At the r2SCAN+rVV10 level, a free-standing (001) slab of monoclinic (P21/c) ZrO2 with 6 cation layers (1 O adsorbed as peroxide per 27 Å² cell on each surface) (remark: not checked against measurements; the k-mesh can miss a band edge) shows a bulk-referenced electron affinity (average of the two surfaces) of 3.42 eV.
According to one-shot HSE06 on r2SCAN+rVV10 orbitals and geometries, a vacuum-separated Hf0.5Zr0.5O2 (001) slab containing 12 cation planes and constructed from the non-centrosymmetric orthorhombic structure (space group Pca2_1) (Ps along c, interleaved Hf and Zr atomic layers, H⁺(ads) on the negative surface and OH⁻(ads) on the positive, 1 each per 26 Å² cell) (remark: not checked against measurements; sensitive to the arrangement of H; the k-mesh can miss a band edge) has an electron affinity from the bulk CBM at the positive polar surface of 1.96 eV and an E_vac − E_CBM(bulk) at the negative polar face of 1.34 eV.